Simulation summary

Compound; Symmetry; Case; Functional; Remark; Result
ordered Hg₀.₂₅Zn₀.₇₅Te; Pmn2₁; point defect F(Te), Wyckoff 2a (0, 0.82, 0.86), at the chemical potential limit that most favors the defect; r²SCAN+rVV10 with HSE06 band edges; further charges may be stable; formation energy with the Fermi level at midgap 1.42 eV
CaAgSbTe₃; P2₁/m; point defect La(Ca), growth conditions giving the lowest defect formation energy; r²SCAN+rVV10 with HSE06 band edges; further charges may be stable; "defect formation energy of the +1 charge state for EF at the valence band edge -0.45 eV; defect formation energy of the -1 charge state for EF at the valence band edge 1.92 eV"